DFT results

1. tetragonal PtCoFe (I4mm, No. 107): r2SCAN second-order elastic constant C11 259 GPa, second-order elastic constant C12 181 GPa, second-order elastic constant C13 190 GPa, second-order elastic constant C33 264 GPa, second-order elastic constant C44 135 GPa, second-order elastic constant C66 122 GPa
2. 1T-vanadium diselenide: r2SCAN+rVV10 DOS at the Fermi level 0.45 per eV per atom
3. monoclinic Al3Ta4Sc2C3 (C2/c, No. 15): r2SCAN ΔH_f -0.67 eV per atom
4. tetragonal InZn3Pt4Ba2 (P-4m2, No. 115): r2SCAN imaginary dielectric function ε_2 (interband only) at 0.5 eV 52, imaginary dielectric function ε_2 (interband only) at 0.75 eV 31, imaginary dielectric function ε_2 (interband only) at 1 eV 30, imaginary dielectric function ε_2 (interband only) at 1.25 eV 31, imaginary dielectric function ε_2 (interband only) at 1.5 eV 28, imaginary dielectric function ε_2 (interband only) at 2 eV 14
5. rhombohedral Zn2Au4CuCa (R-3m, No. 166): r2SCAN minimum copper–gold bond distance d_min 2.58 Å, minimum gold–zinc bond distance d_min 2.63 Å, minimum calcium–gold bond distance d_min 3.08 Å
6. TlYZnS3 (Cmcm): HSE06 calculated direct gap E_g^dir 3.28 eV, calculated band-gap energy (incl. SOC) 2.93 eV, calculated E_g^dir (with SOC) 3.18 eV
7. C18H28FeN14O2Se2 (P-1): r2SCAN + spin-orbit coupling energy separation of the spin-split valence bands 0.00 meV, valence-band spin-splitting coefficient α 0.00 eV Å, spin-orbit-induced spin splitting in the conduction band 0.00 meV, spin-splitting parameter α of the conduction band 0.00 eV Å
8. monoclinic In2Tl3KI6 (C2/m, No. 12): r2SCAN+rVV10 shifted to the HSE06 gap n (λ = 589 nm, E at 48° to c) 2.59, refractive index along the b axis at 589 nm 2.59, n(589 nm) at 29° from the a axis 2.60
9. Yb2Ru3Ga10 (P4/mbm): r2SCAN ΔH_f -0.52 eV per atom
10. orthorhombic SnCaSrN (Cmcm, No. 63): r2SCAN abs(C_Q) for Ca 4.76 MHz, highest NQR transition frequency for Ca 1.01 MHz, V_zz at the Sn nucleus -8.03 ×10²¹ V/m², η_Q(Sn) 0.79, V_zz at the N nucleus -0.94 ×10²¹ V/m², η_Q(N) 0.27
11. Zr2Nb4C3As3 (C2/c): r2SCAN centroid of the occupied As 4s PDOS (E_F = 0) -11.56 eV, arsenic 4p occupation number per atom 3.6, centroid of the occupied As 4p PDOS (E_F = 0) -3.60 eV
12. cubic PdCo2S4 (Fd-3m, No. 227): r2SCAN second-order elastic constant C11 150 GPa, second-order elastic constant C12 119 GPa, second-order elastic constant C44 43.2 GPa
13. CaAl2O4 (P21/m): r2SCAN Pugh ratio (K/G) 1.69, longitudinal wave velocity 9.13 km/s, transverse sound velocity 5.25 km/s, mean sound velocity v_m 5.83 km/s, θ_D 797 K, minimum lattice thermal conductivity κ_min 2.3 W/(m K)
14. cubic SnCr4S8 (F-43m, No. 216): HSE06 calculated band-gap energy 0.90 eV
15. orthorhombic GaNi8Ge2 (Immm, No. 71): r2SCAN second-order elastic constant C44 108 GPa, second-order elastic constant C55 88.9 GPa, second-order elastic constant C66 109 GPa
16. cubic trichromium silicide (Cr3Si) (Pm-3n, No. 223): r2SCAN d(log moment)/d(log volume) 10.9, bulk modulus −V(∂P/∂V) 142 GPa